r2SCAN gives N in place of O with additional F near the interface of amorphous SiO2 atop amorphous InGaZnO4 in model 2 (3.5 Å into the amorphous InGaZnO4 from interface 1) (remark: one site in one model; a metastable level in HSE06; the glass itself may hold the carrier; includes a wider rearrangement of the stack; an unsure charge correction; the same calculation in HSE06 missed its lab check) a thermodynamic transition level ε(+2/+1) relative to the valence band maximum of amorphous InGaZnO4 of 1.02 eV.